Within r²SCAN+rVV10, TiMnSnSb [P3m1] is found to have a formation energy from the elements of -0.25 eV per atom.